When the neutral S vacancy ($\mathrm{V_{S}}$) in Ag$_{3}$NaS$_{2}$ (Fd-3m) (24-atom simulation cell, with respect to the elemental phases) is calculated with AM05 (remark: doubtful: it includes the strain energy of another functional's geometry), the defect formation energy is 1.72 eV.

When a substitutional Mg impurity at the Sc site ($\mathrm{Mg_{Sc}}$) in ScOF (scandium oxyfluoride) (Fddd) (site fraction 1/8) is calculated with vdW-DF-C09, the calculated max. energy gap near E$_{F}$ is 4.508 eV and the calculated energy separation between the highest filled and lowest empty states is 0.000 eV.

When the (101) Au$_{4}$Ti surface (I4/m) (film 13.5 angstroms in thickness) is calculated with GGA-PBEsol, the surface energy σ is 1.73 J m-2.

When a substitutional La impurity at the Nb site ($\mathrm{La_{Nb}}$) in 2H-niobium disulphide (site fraction 1/8) is calculated with rVV10, the unit cell dimension a is 3.475 angstrom, the cell parameter along the c axis is 11.96 angstrom, the average bond length at the dopant site (6 nearest neighbors) is 2.759 angstrom and the relative change in volume per atom is 5.705 %.